Calculations on a thin (010)-oriented layer of GeLa3Pd3 (ca. 9 Å thick, in the ordered crystal's own setting, outermost La sites occupied by Y) with HSE06 yield a N(E) within ~0.2 eV of EF of 0.542 states/eV per atom.

Calculations on the (001) surface of MnSi2 [I4/mmm] (7.3 Å film) with HSE06 yield a N(E) within ~0.2 eV of EF of 0.260 states/eV per atom, a spin polarization near the Fermi level of -45.50 % and a largest on-site spin moment of 2.828 μ_B.

Calculations on tetragonal AsBaPt2 [I-42d] with PBEsol yield a N(E) within ~0.2 eV of EF of 0.326 states/eV per atom.

With optPBE-vdW, we obtain for the (11-20) face of hexagonal Ga2Tb [P6/mmm] (4.2 Å slab) (remark: doubtful) a N(E) within ~0.2 eV of EF of 2.448 states/eV per atom.